First-principles data

BaP4Te2 in Pnma, interstitial H, in the growth that favours it most by r2SCAN+rVV10 with HSE06 band edges (remark: further charges may be stable) → E<sub>form</sub> at the VBM (q = +1) 0.53 eV, E<sub>form</sub> at the VBM (q = 0) 1.52 eV, E<sub>form</sub> at the VBM (q = -1) 2.47 eV
AgZn<sub>3</sub>InS<sub>5</sub> in P1, V<sub>In</sub>, Wyckoff 1a (0.5, 0.74, 0.2), at the chemical potential limit that most favors the defect by r2SCAN with HSE06 band edges (remark: further charges may be stable) → E<sub>form</sub> at the VBM (q = -3) 6.59 eV
rock-salt BaTe, F<sub>Te</sub>, in the growth regime where the defect forms most readily by r2SCAN+rVV10 with HSE06 band edges → E<sub>form</sub> at the VBM (q = +1) -0.99 eV, E<sub>form</sub> at the VBM (q = 0) 1.27 eV
BiScTe<sub>3</sub> in R3m, H<sub>i</sub>, in the growth regime where the defect forms most readily by r2SCAN+rVV10 with HSE06 band edges → E<sub>form</sub> at the VBM (q = +1) 1.21 eV, E<sub>form</sub> at the VBM (q = 0) 2.04 eV, E<sub>form</sub> at the VBM (q = -1) 2.61 eV
1T-SnS<sub>2</sub>, Fe<sub>Sn</sub>, in the growth regime where the defect forms most readily by r2SCAN+rVV10 with HSE06 band edges (remark: further charges may be stable) → E<sub>form</sub> at the VBM (q = +4) -1.52 eV, E<sub>form</sub> at the VBM (q = +3) -0.69 eV, E<sub>form</sub> at the VBM (q = +2) 0.11 eV, E<sub>form</sub> at the VBM (q = +1) 0.67 eV, E<sub>form</sub> at the VBM (q = 0) 1.17 eV, E<sub>form</sub> at the VBM (q = -1) 2.59 eV
Cu<sub>2</sub>CdGeSe<sub>3</sub>S in Cm, V<sub>S</sub>, in the growth regime where the defect forms most readily by r2SCAN with HSE06 band edges (remark: further charges may be stable) → E<sub>form</sub> at the VBM (q = 0) 1.48 eV
AgScS<sub>2</sub> in P-3m1, Ag<sub>i</sub>, in the growth regime where the defect forms most readily by r2SCAN with HSE06 band edges → E<sub>form</sub> at the VBM (q = +1) -0.22 eV, E<sub>form</sub> at the VBM (q = 0) 1.71 eV
KNb<sub>3</sub>O<sub>8</sub> in Cmcm, Ba<sub>K</sub>, in the growth regime where the defect forms most readily by r2SCAN with HSE06 band edges (remark: further charges may be stable) → E<sub>form</sub> at the VBM (q = +1) -3.62 eV